Simulation summary

compound	space group	case	theory	remark	calculated VBM–CBM gap [eV]
rhombohedral Sc2SnAs	#166	-	mBEEF	-	0.0
cubic Ca2ScNbO6	#225	-	HSE06	-	4.3
orthorhombic SnGe4Si	#44	under 1.5 GPa pressure	rMS-RPBEl	doubtful: the gap is so narrow that the bands may be crossed or inverted	0.1
hexagonal MgPd2In3	#191	-	WC	-	0.0
Cd2SSe	P3m1	-	HSE06	-	1.7
orthorhombic SrCa3Te2S2	#65	-	HSE06	-	2.7
orthorhombic CsRbLi4BiSb	#25	-	GW (G0W0 from HSE06)	-	1.5
GeSnS3Se	Pm	-	GW (G0W0 from HSE06)	-	1.5
trigonal Cd2Hg4STe5	#156	-	r2SCAN	-	0.0
orthorhombic Zn4SSe2Te	#25	[100], [010] shear strain component = +1.2%	DD-PBE0	-	2.0
tetragonal CaLa2Zn	#123	biaxially strained by +0.8% in the (100) plane	r2SCAN+SOC	-	0.0
Co4N	Pm-3m	+1.5% biaxial strain in the (111) plane	PBEsol	-	0.0
tetragonal CaCuPN	#129	-	HSE06	-	0.0
trigonal CsRbPtC2	#156	-	HSE12+SOC	-	1.9
orthorhombic Rb2GeClBr3	#71	-	HSE06	-	1.8
hexagonal Li2Ca2PAs	#187	-	HLE16	-	1.5